First-principles data

Hf3InB in Pm-3m was studied in DFT (r2SCAN), where its volume equals 19.3 Å³/atom. Within DFT (r2SCAN), MnHfO3 in R3c is found to have a volume of 12.0 Å³/atom.